{"compound": "ScReZn", "space_group": "P3m1, trigonal", "method": "r2SCAN", "magnetic moment [Bohr magnetons per atom]": 0.00}
{"compound": "CoTiAs2O6", "space_group": "P2_1/c, monoclinic", "method": "r2SCAN+U", "magnetic moment [Bohr magnetons per atom]": 0.00}